1. Me2NSiH3 on a clean Co(0001) surface, coverage 1.19 per nm², intact: r²SCAN+rVV10 (remark: partly dissociated, with a bond stretched by over 18%; at best metastable, as a reacted form is lower in r2SCAN+rVV10) shortest interfacial Si-Co bond, adsorbate Si to substrate Co 2.23 Å, shortest interfacial N-Co bond, adsorbate N to substrate Co 2.16 Å, shortest interfacial H-Co bond, adsorbate H to substrate Co 1.57 Å, maximum change in Si–H bond length upon adsorption 0.302 Å, maximum change in Si–N bond length upon adsorption 0.086 Å, maximum change in C–N bond length upon adsorption 0.021 Å
2. SiH2Cl adsorbed on Si-terminated CoSi2(111) precovered with 5.4 SiCl per nm², 1.12 nm² cell: rev-vdW-DF2 nearest-neighbour Si_ads–Co_surf distance 2.31 Å, shortest silicon-silicon bond from adsorbate to surface 2.83 Å, r(Si–H) within the adsorbate 1.50 Å, r(Si–Cl) within the adsorbate 2.12 Å
3. SiF2CH3 adsorbed on the Co/Si-terminated CoSi(100) surface: rev-vdW-DF2 nearest-neighbour Si_ads–Co_surf distance 2.25 Å, r(C–H) within the adsorbate 1.10 Å, r(C–Si) within the adsorbate 1.87 Å, r(Si–F) within the adsorbate 1.63 Å